Calculations on a trigonal Au2 Ga2 Sc1 Y1(11$\bar{2}$0) slab (No. 164) (6.6 Å thick) with r2SCAN yield a D(E) averaged from about 0.2 eV below to about 0.2 eV above E$_{F}$ of 0.712 states/eV per atom.